Simulation summary

Compound; Case; Functional; Remark; Average E_seg per solute atom with respect to the preferred site in bulk Rh, negative if bound [eV]
Cl segregated to the Σ75 (3 -4 0)/(2 -11 10) asymmetric grain boundary (52.2°) in fcc Rh; lowest arrangement found, 3.69 solute atoms per nm²; DFT-PBEsol; "not checked against measurements; the solute changed the boundary's structure"; -2.49